Simulation summary

With PBEsol ΔSCF on r2SCAN+rVV10 geometries, we obtain for a surface Ru atom (bonded to 2 H and 9 Ru, and to N of the adsorbate; 0.1 Å above the adsorbate-free surface's top heavy atom) beside reacted NH2 (turned into NH3 (with H from the slab, on Ru)) on Ru(0001) with 1 ML of H in fcc sites (coverage 0.99 per nm²) (remark: other products may be lower) a core-level Ru 3d5/2 binding energy (from the Fermi level, calibrated to one measured line) of 279.97 eV and a core-level Ru 3d5/2 binding-energy shift (relative to the substrate's own line) of -0.02 eV.
With RPBE ΔSCF on r2SCAN+rVV10 geometries, we obtain for a Ru atom (in C8H10O2Ru; bonded to 6 C, and to 2 W of the surface) of reacted tricarbonyl(2,3-dimethylbutadiene)ruthenium (split into C8H10O2Ru (on W) and CO (on W)) on adsorbate-free W (110) facet (coverage 0.88 per nm²) (remark: its lab check passed, but had no case like this; its calibration, in a metal, may not carry over; other products may be lower; less sure for a transition metal in a compound) a core-level Ru 3d5/2 binding energy (from the Fermi level, calibrated to one measured line) of 280.36 eV.
Calculations on a Ru atom (bonded to 7 C) of intact adsorbed tricarbonyl(1,3-cyclohexadiene)ruthenium on Mo(110), with half a layer of O in threefold hollows (2×1) (coverage 0.89 per nm²) with RPBE ΔSCF on r2SCAN+rVV10 geometries (remark: its lab check passed, but had no case like this; its calibration, in a metal, may not carry over; at best metastable, as a reacted form is lower; less sure for a transition metal in a compound) yield a core-level Ru 3d5/2 binding energy (from the Fermi level, calibrated to one measured line) of 280.66 eV.
Calculations on a Ru atom (in a molecule with no bond to the surface; bonded to 10 C) of intact adsorbed (2,4-dimethylpentadienyl)(ethylcyclopentadienyl)ruthenium on OH-terminated α-cristobalite SiO₂(101) bearing 4.9 single Si–OH groups per square nanometer (coverage 0.61 per nm²) with r2SCAN ΔSCF on r2SCAN+rVV10 geometries (remark: its lab check passed, but had no case like this; its calibration, in a metal, may not carry over; less sure for a transition metal in a compound) yield a core-level Ru 3d5/2 binding energy (from the vacuum level of the adsorbate-free surface, calibrated to one measured line) of 285.99 eV.
With r2SCAN ΔSCF on r2SCAN+rVV10 geometries, we obtain for a Ru atom (bonded to 4 O, and to 2 Al and 2 Ru of the surface) of intact adsorbed RuO4 on bare RuAl(110) (coverage 1.00 per nm²) (remark: its lab check passed, but had no case like this; partly dissociated, with a bond stretched by over 18%; its calibration, in a metal, may not carry over; at best metastable, as a reacted form is lower; less sure for a transition metal in a compound) a core-level Ru 3d5/2 binding energy (from the Fermi level, calibrated to one measured line) of 279.58 eV.